[vdW-DF2] acetic acid adsorbed on TiN(111), with a full layer of O in the places of the next N, molecular adsorption, coverage 1.08 nm⁻² (remark: an idealized termination; at best metastable, as a reacted form is lower in r2SCAN+rVV10; a bond of the surface opens): length of the shortest adsorbate-to-surface O-Ti bond = 2.05 angstrom